formula & system & method & bond length Cl-Hf [Å] & height above the adsorbate-free surface's top heavy atom [Å] \\
\hline
β-Si$_3$N$_4$ (0001) surface holding 6.0 F atoms and 6.0 NH species per nm² & Cl atom (bonded to Hf; one of 4 alike) of intact adsorbed HfCl4, surface coverage 0.67 nm⁻² & r2SCAN+rVV10 & 2.32 & 2.0 \\